Within LDA on r²SCAN+rVV10 geometries, a free-standing ZrO2 slab (parent phase: polar orthorhombic Pca21, orientation: (001), cation layers: 6) (polar axis c, 1×2 cell, with 2 × (OH⁻ added on the positive face and H⁺ added on the negative face), doped with 2 Dy for Zr and 1 O vacancy per 53 Å² cell, dopants in the middle layers) (remark: not checked against measurements; the doped film is only metastable; includes a rearrangement of a face) is found to have an incorporation energy per Dy dopant from C-type Dy2O3, with monoclinic ZrO2 as by-product of -0.155 eV per Dy.